r²SCAN+rVV10 predicts that the band of the rock of NH2 bonded to Si (the lower in wavenumber of 2 such; one mode per cell) at the reacting site after the step N-MoF5* + N2H4 → N-MoF4(NHNH2)* + HF (earlier: MoF6 binds at N-H and loses F as HF; one surface proton had also moved) on β-Si₃N₄(0001) surface terminated with 6.0 NH₂ and 6.0 NH per nm² (1.5 nm² cell) (remark: not checked against measurements; the product may have lower forms; less sure, as it couples to atoms that were held) has an IR band intensity per simulation cell (electric field along the surface normal) of 0.0 km/mol. harmonic transition-state theory on optB88-vdW//rev-vdW-DF2 gives the reaction RuO(dmpd)* → RuO* + dmpd* on Ru(10-11) (dmpd: 2,4-dimethylpentadienyl) (remark: the same calculation in rev-vdW-DF2 missed its lab check on barriers) a log10(k1/s⁻¹), forward step, T = 200 °C of 7.8, a log10(k1/s⁻¹), forward step, T = 300 °C of 8.8, a log10(k1/s⁻¹), forward step, T = 400 °C of 9.4 and a common logarithm of the rate constant of the back reaction in s⁻¹ per site, at 300 °C and unit coverages of 7.2. r²SCAN+rVV10 gives C on S's site in free-standing monolayer WS2 (2H) under 4% biaxial tension (remark: not checked against measurements) a formation energy when neutral (from graphite and α-S) of 3.77 eV. RPBE//rev-vdW-DF2 gives the elementary step Al(acac)(CH₃CH(CH₂)CH₃)2* → Al(acac)(CH₃CH(CH₂)CH₃)* + CH₃CH(CH₂)CH₃* over NiAl(110) with mixed Al/Ni termination (acac: acetylacetonate) (remark: the reactant is unbound in this method, so this means little) a forward barrier Ea,fwd, referenced to the adsorbed reactant of 0.65 eV. PBEsol + Landauer transport predicts that RuAl (CsCl structure) Σ3 (112)[1-10] STGB containing Mo substituted for Al (1.15 solute atoms per nm²) (remark: the same calculation in r2SCAN missed its lab check on pure metals' clean boundaries; may not be converged) has an excess specific resistance relative to the clean boundary of 0.069 fΩ m², an ASR (area-specific resistance) of 0.691 fΩ m², an average electron reflection coefficient of 48.5 % and a Landauer conductance divided by cross-sectional area of 0.7027 ×10¹⁵ S/m². rev-vdW-DF2 gives an adlayer of CH on Hf/N-terminated HfN(100) (1.03 nm² cell) (remark: not checked against measurements; lies above a mixture of thinner and denser layers in rev-vdW-DF2; the program warned about an electronic state) an adlayer formation energy per adsorbate at 3.9/nm², with gaseous CH₄ and H₂ as reference states of 2.00 eV. optB88-vdW//r²SCAN+rVV10 gives the reaction Ru(tmm)(CO)3 → C7H5O3Ru* + H* (by C-H scission; Ru(tmm)(CO)3 = tricarbonyl(trimethylenemethane)ruthenium) at a full inhibitor layer of butanethiol (bound by BuSH → C4H9S* + ½ H2; 5.9 per nm²), less one molecule per cell, on bare molybdenum(110) (1.54 nm² cell) (remark: not checked against measurements; an unconfirmed saddle) a TS energy relative to separated reactants of 0.67 eV, a ΔE‡ (from the adsorbed state) of 1.23 eV and a ΔETS, inhibited minus uninhibited surface, each at its best site of 4.96 eV. transition-state theory on r²SCAN+rVV10 with rev-vdW-DF2's prefactor predicts that Si/θ-TaN(0001) (single adatom, clean Ta-terminated surface) (remark: this method missed its lab check on barriers; the slab's magnetism may be an artefact) has a hopping rate per path in the easiest direction at 25 °C of 2.3e+07 s⁻¹, a hopping rate per path in the easiest direction at 100 °C of 2.7e+08 s⁻¹, a hopping rate per path in the easiest direction at 250 °C of 4.5e+09 s⁻¹ and a hopping rate per path in the easiest direction at 400 °C of 2.2e+10 s⁻¹.